First-principles data

| Formula | Symmetry | Theory | Result |
|---|---|---|---|
| MnScN2 | I41/amd | DFT (r2SCAN) | magnetic moment 0.00 Bohr magnetons per atom |
| Nb3Ir | Pm-3n | DFT (r2SCAN) | G 111 GPa; Young's modulus E 288 GPa |